DFT (r2SCAN) predicts that diffusion of interstitial Mo in Ta2AlC (P6_3/mmc) has a magnetic moment of the molybdenum atom in the minimum-energy configuration of 0 μB, a ground-state relaxation volume of 14.9 Å³, a closest Mo-Al contact in the lowest-energy structure of 2.36 Å and a closest Mo-Ta contact in the lowest-energy structure of 2.66 Å.

DFT (r2SCAN) gives one added atom of molybdenum in zirconium boride (P6/mmm) (having replaced one B by kick-out, that B pushed off its site) an atomic magnetic moment of molybdenum of 0 μB, a relaxation volume of 30.1 Å³, a closest Mo-B contact of 1.98 Å and a closest Mo-Zr contact of 2.51 Å.